Q: What does PBEsol give for Co1 Mo2 Si2 [C2/m] (at the lattice parameters of CoTi₂Si₂)?
A: The density of states N(E) averaged over approximately E_F ± 0.2 eV is 0.893 states/eV per atom.

Task: estimate the HSE06 result for Fe3 Pd1 Pt1 [I4mm].
Answer: magnetic moment 1.9 μ_B/atom